Computed values

| Formula | System | Method | Remark | ⁶⁷Zn quadrupolar coupling constant C_Q [MHz] |
|---|---|---|---|---|
| low-density amorphous structure of InGaZnO4 at 5.24 grams per cubic centimetre | Zn atom (bonded to 4 O; 3.73 Å from the defect) at an O vacancy holding two H (charge 0; as two H on metals; the missing O was bonded to 2 In and 1 Ga; nearest metals Ga at 1.8 Å, In at 2.3 Å, In at 2.4 Å, Ga at 3.2 Å and Ga at 3.4 Å) | HSE06 on r2SCAN geometries | such values missed their lab check; a learned potential made the glass | 25.4 |